Simulation summary

Compound & Space group & Functional & Anisotropic Eliashberg Tc (r2SCAN, with any spin-orbit correction) [K] \\
\hline
CaRhIn4 & Pmma & anisotropic Eliashberg theory in r²SCAN & 0.0 \\